compound	symmetry	system	method	remark	result
amorphous In-Zn oxide (In:Zn = 5:1)	-	O atom (bonded to 1 In and 2 Zn; 3.18 Å from the defect) at an O vacancy (charge 0; the missing O was bonded to 1 In and 2 Zn; nearest metals In at 1.7 Å, Zn at 1.7 Å, Zn at 2.6 Å, In at 3.5 Å and In at 3.6 Å)	r2SCAN meta-GGA	such values missed their lab check; a learned potential made the glass	oxygen-17 quadrupolar coupling C_Q 4.27 MHz; asymmetry parameter of the nuclear quadrupole interaction 0.21
Mo₂N	I4₁/amd	freestanding 0.4 nm thick membrane with (001) surface orientation, made, number of atomic layers N = 6	r2SCAN meta-GGA	not checked against measurements	excess energy with respect to bulk at 0 K 0.609 eV per atom; effective surface energy γ_eff at 0 K (excess energy per nominal area) 1.62 J/m2
amorphous Si₂N₂O (1.7 NH₂/nm², 3.4 OH/nm², 3.4 NH/nm²)	-	reaction NH2* + BuSH → SBu* + NH3 (BuSH = butanethiol), lateral cell area: 1.18 nm²	HSE06-D3(BJ)//r²SCAN+rVV10	not checked against measurements; its edge-sharing tetrahedra may be unusually reactive; one patch of a glass that a learned potential made; the slab has a lower form	reaction energy including product desorption, relative to the separated reactants -0.33 eV
gaseous ClCN	-	name: cyanogen chloride	ωB97X-D3(BJ)	-	carbon–chlorine distance 1.631 Å; carbon–nitrogen distance 1.150 Å; Cl–C–N interatomic angle 180 °
H-terminated Si(110)	-	band of the Si-H stretch of SiH bonded to Ge and two Si (one mode per cell) at the reacting site before the step H* + H* → H2(g) (at two bonded surface atoms (Ge-H and Ge-H)), lateral cell size 1.3 nm²	r²SCAN+rVV10	not checked against measurements; this method's intensities are noisy on Si and Ge, and weak ones by twofold or more	infrared intensity I⊥ (per cell, field perpendicular to the surface plane) 10 km/mol
an isolated pair of neutral He and Ga atoms	-	lowest electronic state found, relative to the separate atoms	scalar-relativistic LDA	not checked against measurements	V(r = 0.7 Å) 51.24 eV; V(r = 0.8 Å) 31.43 eV; V(r = 0.9 Å) 19.52 eV; V(r = 1 Å) 12.33 eV; V(r = 1.1 Å) 7.943 eV; V(r = 1.2 Å) 5.220 eV
a-SiO₂ slab with 4.1 surface OH per nm²	-	reaction OH* + BuNH2 → C4H10N* + H2O (BuNH2 = butylamine), lateral cell area: 1.45 nm²	ωB97M-V//r²SCAN+rVV10	not checked against measurements; one patch of a glass that a learned potential made; the gaseous product is hardly bound there; the slab has a lower form	energy of the adsorbed products relative to the separated reactants 0.19 eV
reaction W(CO)₂(NH₃)(g) + e⁻ → W(CO)(NH₃)⁻(g) + CO⁺(g) + e⁻	-	-	CCSD(T)//ωB97X-D3(BJ)	not checked against measurements	thermochemical threshold at 0 K 15.39 eV
gas-phase reaction CoCp(CO)(OH2) → CoCp(CO) + H2O	-	-	a collision-limit estimate on PBE0-D3(BJ)	not checked against measurements; a ground state's spin is unsure; at the collision or kT/h limit	log10 of the upper limit to the high-pressure-limit rate constant (s⁻¹) at 200 °C 13.0
In₄AsP₃	P4̄3m	chromium interstitial (Crᵢ), ordered alloy, elemental reference states for all atomic chemical potentials	r²SCAN+rVV10 with HSE06 band edges	a lower state may be missing; not checked against measurements	defect formation energy E^f for a mid-gap Fermi level 1.07 eV; favoured charge state with the Fermi energy at the middle of the band gap 1 e
TiN	Fm3̄m	[112̄]-oriented open step on the nitrogen-terminated (111) face, unreconstructed, one layer high, from the vicinal (375) surface with terraces 7.4 Å wide, second lowest-energy edge termination in PBEsol at midway chemical potentials, whose least coordinated atom is N with 2 neighbours, stoichiometric	LDA on rescaled PBEsol geometries	such dipoles came out smaller than the few measured ones	dipole moment per step-edge period μ_step (positive for a work function decrease) 0.736 D
reaction Ru(C6H6)(chd)* → Ru(cyclo[CCHCHCHCHCH])(chd)* + H* on Ru(0001) precovered with 2.5 CN per nm²	-	1.59 nm² cell, chd: 1,3-cyclohexadiene	r²SCAN+rVV10//rev-vdW-DF2	the same calculation in rev-vdW-DF2 missed its lab check on clean surfaces' barriers; any barrier to entering the layer is left out	transition-state energy relative to the gas-phase reactant -1.65 eV